When the hexagonal TaIrCo(10-10) surface [P63/mmc, hexagonal] (14.6-Å-thick slab) is calculated with N12, the N(E) within ~0.2 eV of E_F is 0.779 states/eV per atom. We ran DFT (LDA) on the cubic MgRuIrGe(110) surface [F-43m, cubic] (8.5-Å-thick slab) and found that its calculated bandgap energy is 0.00 eV. We ran PET-OMat-S (machine-learned potential) on tetragonal V4WIr5 [P4/mmm, tetragonal] and found that its modulus of rigidity (Hill average) is 132.5 GPa, its E_VRH is 341.2 GPa, its elastic stiffness coefficient c11 is 493.9 GPa, its elastic stiffness coefficient c12 is 108.7 GPa, its elastic stiffness coefficient c13 is 199.2 GPa and its elastic stiffness coefficient c33 is 407.3 GPa. We ran MACE-MPA-0 (machine-learned potential) on a Vac_{Cu}[0] center (site 4 of 4) in monoclinic SrCu3 [C2/m, monoclinic] (Sr-rich limit, 36-atom supercell) and found that its E_form is 0.70 eV.